First-principles data

Task: estimate the HSE06 ΔSCF on r2SCAN+rVV10 geometries result for a Cl atom (bonded to Al of the surface) of reacted HCl (split into Cl (on Al) and H (on O)) on OH-terminated amorphous Al2O3 (7.2 OH nm⁻²) (coverage 0.90 per nm²) (remark: its lab check passed, but had no case like this; one small patch, and a learned potential made the glass; the surface is metastable, as it has a lower form; other products may be lower).
Answer: Cl 2p3/2 XPS peak position on a binding-energy scale zeroed at the adsorbate-free surface's vacuum level and calibrated with one measured line 204.10 eV

Task: estimate the PBEsol ΔSCF on r2SCAN+rVV10 geometries result for a Cl atom (in BCl2; bonded to B, and to 2 Hf of the surface) of reacted BCl3 (split into BCl2 (on Hf and O) and Cl (on Hf)) on bare monoclinic HfO2(001) (coverage 0.95 per nm²) (remark: its lab check passed, but had no case like this; the surface is metastable, as it has a lower form; other products may be lower).
Answer: Cl 2p3/2 XPS peak position on a binding-energy scale zeroed at the adsorbate-free surface's vacuum level and calibrated with one measured line 205.09 eV

Q: What does HSE06 ΔSCF on r2SCAN+rVV10 geometries give for a Cl atom (bonded to Si of the surface; one of 2 alike) of intact adsorbed InCl3 on bare Si(100) in the p(2×2) buckled-dimer reconstruction (coverage 0.85 per nm²) (remark: its lab check passed, but had no case like this; partly dissociated, with a bond stretched by over 18%; at best metastable, as a reacted form is lower)?
A: The Cl 2p3/2 XPS peak position on a binding-energy scale zeroed at the adsorbate-free surface's vacuum level and calibrated with one measured line is 204.10 eV.

Task: estimate the r2SCAN ΔSCF on r2SCAN+rVV10 geometries result for a Cl atom (bonded to B, and to Zn of the surface) of intact adsorbed BCl3 on clean a-InGaZnO4 slab (coverage 0.86 per nm²) (remark: its lab check passed, but had no case like this; one small patch, and a learned potential made the glass; partly dissociated, with a bond stretched by over 18%; at best metastable, as a reacted form is lower).
Answer: Cl 2p3/2 XPS peak position on a binding-energy scale zeroed at the adsorbate-free surface's vacuum level and calibrated with one measured line 205.16 eV

Task: estimate the r2SCAN ΔSCF on r2SCAN+rVV10 geometries result for a Cl atom (in ClHSi; bonded to Si; accepting 2 H bonds from N) of the adsorbed product of the step N-H* + N-SiHCl2* → (N)2SiHCl* + HCl (earlier: SiHCl3 binds at N-H and loses Cl as HCl) on β-Si3N4(0001) (6.0 NH2/nm², 6.0 NH/nm²) (coverage 0.67 per nm²) (remark: its lab check passed, but had no case like this; the product may have lower forms).
Answer: Cl 2p3/2 XPS peak position on a binding-energy scale zeroed at the adsorbate-free surface's vacuum level and calibrated with one measured line 203.47 eV

Q: What does RPBE ΔSCF on r2SCAN+rVV10 geometries give for a Cl atom (in Cl3Ti; bonded to Ti, and to Si of the surface; one of 2 alike) of reacted TiCl4 (split into Cl3Ti (on Ni and Si) and Cl (on Si)) on clean NiSi(010) (Pnma setting, b the shortest axis) (coverage 0.89 per nm²) (remark: its lab check passed, but had no case like this; the thin slab distorts; the surface is metastable, as it has a lower form; other products may be lower)?
A: The Cl 2p3/2 core-electron binding energy (CEBE) from EF on a scale anchored to one measured line is 198.91 eV.

Q: What does HSE06 ΔSCF on r2SCAN+rVV10 geometries give for a Cl atom (in ClH2OSi; bonded to Si) of the adsorbed product of the step O-SiHCl2* + H2O → O-SiHCl(OH)* + HCl (earlier: SiHCl3 binds at O-H and loses Cl as HCl) on (101) surface of α-cristobalite SiO2 with a single-silanol density of 4.9 nm⁻² (coverage 0.61 per nm²) (remark: its lab check passed, but had no case like this; the product may have lower forms)?
A: The Cl 2p3/2 XPS peak position on a binding-energy scale zeroed at the adsorbate-free surface's vacuum level and calibrated with one measured line is 205.78 eV.

Task: estimate the PBEsol ΔSCF on r2SCAN+rVV10 geometries result for a Cl atom (in Cl3MoO; bonded to Mo, and to 3 Mo of the surface) of the adsorbed product of the step MoOCl4 → MoOCl3* + Cl* on uncovered (110) face of molybdenum (coverage 0.89 per nm²) (remark: its lab check passed, but had no case like this; the product may have lower forms).
Answer: Cl 2p3/2 core-electron binding energy (CEBE) from EF on a scale anchored to one measured line 199.58 eV

Q: What does r2SCAN ΔSCF on r2SCAN+rVV10 geometries give for a Cl atom (in Cl4Ta; bonded to Ta) of the adsorbed product of the step TaCl5 → TaCl4* + Cl* on bare Ru(0001) (coverage 0.99 per nm²) (remark: its lab check passed, but had no case like this; the product may have lower forms)?
A: The Cl 2p3/2 core-electron binding energy (CEBE) from EF on a scale anchored to one measured line is 198.49 eV.

Task: estimate the PBEsol ΔSCF on r2SCAN+rVV10 geometries result for a Cl atom (bonded to 3 Ir of the surface) of reacted SnCl4 (split into Cl3Sn (on Ir) and Cl (on Ir)) on uncovered (111) face of iridium (coverage 0.98 per nm²) (remark: its lab check passed, but had no case like this; other products may be lower).
Answer: Cl 2p3/2 core-electron binding energy (CEBE) from EF on a scale anchored to one measured line 198.86 eV